Calculated properties

| Crystal | System | Theory | Bader charge of Be (average) [e] | Bader charge of Mg (average) [e] | Bader charge of O (average) [e] |
|---|---|---|---|---|---|
| BeO:Mg (4.17 cat%), layered hexagonal structure with the layers fixed flat | relaxed lattice parameters and positions (zero stress), one Be46Mg2O48 SQS, no configurational averaging | r2SCAN+rVV10 | 1.76 | 1.74 | -1.76 |